When BaFe2S4 (Fddd) is calculated with r2SCAN meta-GGA, the elastic shear modulus is 16 GPa and the modulus of elasticity is 43 GPa. We ran r2SCAN meta-GGA on Sc2SnGe (P21/m) and found that its volumetric mass density is 5.45 g/cc, its energy above the lowest-energy combination of other phases is 40 meV per atom, its cohesive energy Ec is 4.55 eV per atom and its N(EF) is 0.48 per eV per atom. When Ca2CuZnGeAs (P-6m2) is calculated with r2SCAN meta-GGA, the mean atomic volume is 20.7 A^3/atom. We ran r2SCAN meta-GGA on Sr2GeO3 (P21/c) and found that its formation energy per atom is -2.58 eV per atom. We ran HSE06+D3 on RhC2O5 (Pca21) and found that its formation energy per atom is -1.08 eV per atom. We ran r2SCAN meta-GGA on Ti5Ge (Cmcm) and found that its maximum local magnetic moment is 0.49 μB, its volume magnetization μ0M is 0.01 T and its absolute spin polarisation at the Fermi level is 3 %. When MnZrO3 (Ibca) is calculated with r2SCAN+U, the maximum local magnetic moment is 4.20 μB, the volume magnetization μ0M is 0.00 T and the min(E_non-FM) − EFM is -12 meV per magnetic atom. We ran r2SCAN meta-GGA on the (12-32) facet of CsCN (R3m) and found that its surface energy γ is 0.16 J/m². We ran BEEF-vdW on D019 ZrNi3 and found that its magnetic moment is 0.00 μ_B/atom. When trigonal Ti2C (R-3m) (spin-unpolarized) is calculated with r2SCAN meta-GGA, the formation energy per atom is -0.73 eV per atom. When Cs8AuTl3In5Ga3 (P63) is calculated with r2SCAN+rVV10, the magnetic moment is 0.00 μ_B/atom. We ran r2SCAN meta-GGA on Cu3ZnO4 (Cm) and found that its mean atomic volume is 11.1 A^3/atom. We ran r2SCAN meta-GGA on the (211) facet of A15 Nb3Al and found that its workfunction is 3.91 eV. We ran r2SCAN+rVV10 on HfCO4 (P1) and found that its calculated VBM–CBM gap is 4.29 eV. When ZrTi2Si (P42/n) is calculated with r2SCAN meta-GGA, the maximum local magnetic moment is 0.73 μB, the volume magnetization μ0M is 0.00 T, the absolute spin polarisation at the Fermi level is 0.00 % and the min(E_non-FM) − EFM is -30 meV per magnetic atom. We ran r2SCAN meta-GGA on the (10-11) facet of HfFeP (P-62m) and found that its surface energy γ is 2.16 J/m².